Al1 Hf3 N1 in Cmcm, #63, point defect Co_Al, 1 out of 6 by PET-OMat-S (machine-learned potential) -> ΔE_sub 0.4 eV
Hf2TaS4Te2 in P3m1, Sb substituting for Te (next to 3 Ta), 1 in 8 by MS1 (remark: doubtful: it includes the strain energy of another functional's geometry) -> ΔE_sub 0.8 eV
O1 Zr3 in R-3c, #167, point defect Pd_Zr, 1 out of 24 by DFT (PBEsol) -> ΔE_sub 0.9 eV
Al1 O3 Y1 in Pnma, #62, point defect B_Al, 1 out of 8 by DFT (r2SCAN) -> ΔE_sub 3.8 eV
B2 Fe1 Ir5 Sc2 in P4/mbm, #127, point defect Ga_B, 1 out of 8 by SevenNet-0 (machine-learned potential) -> ΔE_sub 0.5 eV
As3 Ga1 In5 P3 in Pm, #6, point defect Mg_In (site 2 of 5), 1 out of 10 by BLYP (remark: doubtful: it includes the strain energy of another functional's geometry) -> ΔE_sub -0.4 eV
Ca1 Cu2 O3 in Pmmn, #59, point defect Sb_Ca, 1 out of 8 by r²SCAN+SOC (remark: doubtful: it includes the strain energy of another functional's geometry) -> ΔE_sub 4.9 eV
C1 Cr3 N1 in Cmcm, #63, point defect P_N, 1 out of 6 by SOGGA (remark: doubtful: it includes the strain energy of another functional's geometry) -> ΔE_sub 3.1 eV